## film of Cu (111) [Fm-3m] on Li2AgSb (110) [F-43m]
r2SCAN+rVV10 with HSE06 band edges results
remark: this method failed a lab check: a barrier's change between two metals on one substrate
electron barrier: 0.716 eV
hole barrier: -0.0512 eV

## Ba3V2O8 (R-3m)
G₀W₀@r2SCAN (with r2SCAN's spin-orbit coupling added) results
theoretical least direct gap by G0W0 with spin-orbit coupling: 6.34 eV
theoretical excess of the least direct gap over the band gap by G0W0 with spin-orbit coupling: 0.20 eV

## Mo (110) [Im-3m] on top of SrGd2O4 (100) [Pnma]
r2SCAN+rVV10 results
shortest distance across: 1.97 Å
interface dipole: 2.62 eV

## HfO2 (001) [P4_2/nmc] on top of BaSnO3 (100) [Pm-3m]
r2SCAN+rVV10 results
work of separation: 1.69 J/m²
shortest distance across: 1.99 Å
interface dipole: 0.881 eV

## Fe(110) on KCl(001) (rock salt structure)
r2SCAN+rVV10 results
spacing: 2.41 Å

## CuGaS2 (110) [I-42d] on top of BaSnO3 (110) [Pm-3m]
r2SCAN+rVV10 results
work of separation: 1.04 J/m²
shortest distance across: 1.87 Å
interface dipole: 0.770 eV

## interface of AlAs with InP on a (001) In0.48Ga0.52As substrate
HSE06+SOC results
electron barrier from the first layer into the second: -0.318 eV
hole barrier from the first layer into the second: 0.0316 eV
theoretical first layer's gap: 1.68 eV
theoretical second layer's gap: 1.39 eV

## CoF2 (110) [P4_2/mnm]/MnF2 (110) [P4_2/mnm] interface
r2SCAN+rVV10 with HSE06 band edges results
valence offset (film less substrate): 0.0467 eV
conduction offset (film less substrate): 0.197 eV

## Ir (110) [Fm-3m] on top of BAs (110) [F-43m]
r2SCAN+rVV10 results
remark: this method failed a lab check: work of separation
work of separation: 4.14 J/m²

## InGaN2 (I-42d)
derived from HSE06 and from an estimate of the branch point (r2SCAN) results
shifted height of the branch point above the conduction-band bottom: 0.36 eV

## BiTi8O7 (010) [Cmmm] on top of TiC (100) [Fm-3m]
r2SCAN+rVV10 results
work of separation: 2.55 J/m²
shortest distance across: 2.11 Å
contact potential: -1.45 eV

## RbBr (100) [Fm-3m] on top of Gd2Ti2O7 (100) [Fd-3m]
r2SCAN+rVV10 results
work of separation: 0.661 J/m²
shortest distance across: 2.61 Å
interface dipole: -1.04 eV

## Cu (100) [Fm-3m] on top of Ca3Ti2O7 (100) [Cmc2_1]
r2SCAN+rVV10 results
remark: this method failed a lab check: work of separation
work of separation: 1.01 J/m²

## Fm-3m NiSi2(111) on Pn-3m Cu2O(111)
r2SCAN+rVV10 results
shortest distance across: 1.65 Å
interface dipole: 0.231 eV

## TaO2 (100) [P4_2/mnm] on top of AlF3 (0001) [R-3c], fit 3
r2SCAN+rVV10 results
remark: this method failed a lab check: work of separation
work of separation: 2.61 J/m²

## CaF2 (111) [Fm-3m]/CdBr2 (0001) [P6_3mc] [4H polytype] interface, fit 2
r2SCAN+rVV10 with HSE06 band edges results
valence offset (film less substrate): -1.43 eV
conduction offset (film less substrate): 4.18 eV

## P42/mnm CrO2(110) on C2/m AlWO4(20-1)
r2SCAN+rVV10 results
shortest distance across: 1.83 Å
interface dipole: -0.512 eV

## LaZn (110) [Pm-3m] on top of RuSi (110) [P2_13]
r2SCAN+rVV10 results
shortest distance across: 2.46 Å
interface dipole: -2.09 eV

## film of NbB2 on InAlAs2 (001)
r2SCAN with HSE06 band edges results
remark: this method failed a lab check: a barrier's change between two contacts on one III–V crystal; this method failed a lab check: a barrier's change between two nitrides or other such compounds on Si or Ge
electron barrier: 0.569 eV
hole barrier: 0.791 eV

## P63/mmc TlInS2(10-12) on Fd-3m Ge(100), fit 2
r2SCAN+rVV10 with HSE06 band edges results
valence offset (film less substrate): -1.16 eV
conduction offset (film less substrate): -1.05 eV

## film of CuMnAs (110) [P4/nmm] on BaPdS2 (110) [Cmcm]
r2SCAN+rVV10 with HSE06 band edges results
remark: this method failed a lab check: a barrier's change between two metals on one substrate
electron barrier: -0.0962 eV
hole barrier: 1.30 eV

## NaCl (110) [Fm-3m] on top of SrUO4 (11-20) [R-3m]
r2SCAN+rVV10 results
work of separation: 0.872 J/m²
shortest distance across: 2.34 Å
interface dipole: 2.26 eV

## AgAlTe2 (101) [I-42d] on top of CuInO2 (01-12) [R-3m]
r2SCAN+rVV10 results
work of separation: 0.851 J/m²
shortest distance across: 1.80 Å
interface dipole: 0.510 eV

## monolayer GeS on In(001)
r2SCAN+rVV10 results
unrelaxed work of separation: 0.473 J/m²
spacing: 3.00 Å
work function of the contact: 3.99 eV
change of vacuum level on adding the sheet: 0.0160 eV

## SrN6 (011) [Fddd] on top of CuInSe2 (110) [I-42d]
r2SCAN+rVV10 results
work of separation: 0.504 J/m²
shortest distance across: 2.08 Å
interface dipole: -0.398 eV

## Si (110) [Fd-3m] on top of MgSiN2 (010) [Pna2_1]
r2SCAN+rVV10 results
work of separation: 2.39 J/m²
shortest distance across: 1.76 Å
interface dipole: 1.69 eV

## MgO (100) [Fm-3m]/CuGaS2 (110) [I-42d] interface
r2SCAN+rVV10 with HSE06 band edges results
valence offset (film less substrate): -1.48 eV
conduction offset (film less substrate): 3.03 eV

## IrO2 (110) [P4_2/mnm] on top of La (0001) [P6_3/mmc]
r2SCAN+rVV10 results
work of separation: 5.38 J/m²
shortest distance across: 2.29 Å
contact potential: 2.78 eV

## CaH2 (001) [Pnma] on top of ZnTe (110) [F-43m]
r2SCAN+rVV10 results
work of separation: 0.761 J/m²
shortest distance across: 1.69 Å
interface dipole: -1.93 eV

## film of V2GaC (0001) [P6_3/mmc] on La2Si2O7 (001) [P2_1/c]
r2SCAN+rVV10 with HSE06 band edges results
remark: this method failed a lab check: a barrier's change between two metals on one substrate
electron barrier: 2.65 eV
hole barrier: 4.30 eV

## film of HfGe2 on CdSe (000-1)
r²SCAN results
interface energy: -0.383 J/m²

## NbO2 (100) [I4_1/a]/RbHoO2 (0001) [R-3m] interface
r2SCAN+rVV10 with HSE06 band edges results
remark: 4f levels left out
valence offset (film less substrate): -0.311 eV
conduction offset (film less substrate): -3.86 eV